Computed values

Formula & System & Functional & Remark & ΔE$_B$(N 1s) referenced to the mean of 3 N atoms bonded to 2 C and Zr in gas-phase CpZr(NMe2)3 [eV] \\
\hline
hydroxylated monoclinic HfO2(-111), with 2.3 terminal OH and 2.3 bridging OH per nm² & N atom (in C7H12NOZr; bonded to 2 C and Zr, and to Hf of the surface) of the adsorbed product of the step O-Zr(C5H5)(NMe2)2* + H2O → O-Zr(C5H5)(NMe2)(OH)* + HNMe2 (earlier: ZrCp(NMe2)3 binds at O-H and loses NMe2 as HNMe2), coverage 0.76 per nm² & PBEsol ΔSCF on r2SCAN+rVV10 geometries & not checked against measurements; the product may have lower forms & 0.24 \\